Computed values

a-InGaZnO4, In atom (neighbours O at 2.00, 2.11, 2.17, 2.24 and 2.25 Å; nearest metal Ga at 3.09 Å; 2.81 Å from the defect) at interstitial H (charge +1; as a hydroxyl; nearest metals Zn at 2.4 Å, Ga at 2.5 Å, In at 2.8 Å, In at 2.9 Å and Zn at 2.9 Å)
functional: r2SCAN
remark: such values missed their lab check, which had only other elements; a learned potential made the glass; includes a lasting rearrangement of the glass
quadrupole coupling C_Q of ¹¹⁵In: -265 MHz
field-gradient asymmetry η: 0.72

α-quartz SiO2, vacancy–S complex (V(Si)–S(O)), charge -2
functional: r2SCAN
Bader charge of O (one atom 3.0 Å from the defect's centre): -1.61 e
Bader charge of O (one atom 3.2 Å from the defect's centre): -1.62 e
Bader charge of O (one atom 3.3 Å from the defect's centre): -1.61 e
Bader charge of Si (one atom 3.4 Å from the defect's centre): 3.22 e
Bader charge of O (one atom 3.5 Å from the defect's centre): -1.58 e
Bader charge of Si (one atom 3.6 Å from the defect's centre): 3.17 e